Calculated properties

Within ωB97X-D3(BJ), gaseous SnCl2⁺ (doublet, cation of: tin dichloride) is found to have a ZPVE of 0.057 eV.
gaseous SnMeBr3 (name: tribromo(methyl)tin) was studied in ωB97X-D3(BJ), where its ZPVE equals 1.066 eV, its lowest harmonic vibrational frequency equals 70 cm^-1 and its highest harmonic frequency equals 3197 cm^-1.
Within ωB97X-D3(BJ), gaseous AlH2(AsH3)⁺ (singlet, cation of: (arsine)dihydridoaluminium) is found to have a ZPVE of 1.050 eV, a lowest harmonic vibrational frequency of 21 cm^-1 and a highest harmonic frequency of 2394 cm^-1.
Within ωB97X-D3(BJ), gaseous VO2Cl⁻ (doublet, anion of: chlorodioxovanadium) is found to have a ZPVE of 0.184 eV.
Within ωB97X-D3(BJ), gaseous AlH(nBu)⁺ (singlet, cation of: butylhydridoaluminium) is found to have a ZPVE of 3.535 eV.
gaseous AlH3(NCMe) (name: (acetonitrile)trihydridoaluminium) was studied in ωB97X-D3(BJ), where its ZPVE equals 1.844 eV.
gaseous TeI (name: tellurium monoiodide) was studied in ωB97X-D3(BJ), where its ZPVE equals 0.015 eV and its harmonic vibrational frequency equals 243 cm^-1.
gaseous AsHF2 (name: difluoroarsine) was studied in ωB97X-D3(BJ), where its ZPVE equals 0.345 eV.
gaseous PtMe3⁻ (singlet, anion of: trimethylplatinum) was studied in ωB97X-D3(BJ), where its ZPVE equals 2.862 eV.
Within ωB97X-D3(BJ), gaseous TiCl4(CO)⁺ (doublet, cation of: carbonyltetrachlorotitanium) is found to have a ZPVE of 0.368 eV, a lowest harmonic vibrational frequency of 43 cm^-1 and a highest harmonic frequency of 2357 cm^-1.
Within ωB97X-D3(BJ), gaseous BCl2(NHtBu)⁻ (doublet, anion of: (tert-butylamino)dichloroborane) (remark: the ion is at best metastable) is found to have a ZPVE of 3.910 eV.
Within ωB97X-D3(BJ), gaseous Al(O)H⁻ (doublet, anion of: hydridooxoaluminium) is found to have a ZPVE of 0.192 eV.
gaseous H2S2⁻ (doublet, anion of: disulfane) was studied in ωB97X-D3(BJ), where its ZPVE equals 0.422 eV.
Within ωB97X-D3(BJ), gaseous Mo(O)HCl⁺ (quartet, rearranged, cation of: chlorohydridooxomolybdenum) is found to have a ZPVE of 0.393 eV.
gaseous BFBr2 (name: dibromofluoroborane) was studied in ωB97X-D3(BJ), where its ZPVE equals 0.223 eV.
gaseous IrO⁺ (quintet, cation of: iridium monoxide) was studied in ωB97X-D3(BJ), where its ZPVE equals 0.057 eV and its harmonic vibrational frequency equals 918 cm^-1.
gaseous RuHF2 (name: difluorohydridoruthenium) was studied in ωB97X-D3(BJ), where its ZPVE equals 0.281 eV.
Within ωB97X-D3(BJ), gaseous Ru(O)H2⁺ (quartet, rearranged, cation of: dihydridooxoruthenium) is found to have a ZPVE of 0.507 eV.
Within ωB97X-D3(BJ), gaseous VO(NH2)3 (name: triamidooxovanadium) is found to have a ZPVE of 2.181 eV.
gaseous ZrCl4(C2H4)⁺ (doublet, in loosely held pieces, cation of: tetrachloro(ethylene)zirconium) was studied in ωB97X-D3(BJ) (remark: DFT may falsely share the charge between the ion's pieces), where its ZPVE equals 1.570 eV.
gaseous SeH(NMe2)⁺ (doublet, cation of: (dimethylamido)hydridoselenium) was studied in ωB97X-D3(BJ), where its ZPVE equals 2.467 eV.
Within ωB97X-D3(BJ), gaseous Zr(CF3)(OMe)3⁻ (doublet, anion of: trimethoxo(trifluoromethyl)zirconium) is found to have a ZPVE of 3.676 eV.
Within ωB97X-D3(BJ), gaseous ZrF4⁺ (doublet, cation of: zirconium tetrafluoride) is found to have a ZPVE of 0.204 eV, a lowest harmonic vibrational frequency of 68 cm^-1 and a highest harmonic frequency of 773 cm^-1.
Within ωB97X-D3(BJ), gaseous Si(OH)(OtBu)2⁺ (singlet, cation of: bis(tert-butoxo)(hydroxo)silicon) is found to have a ZPVE of 7.354 eV.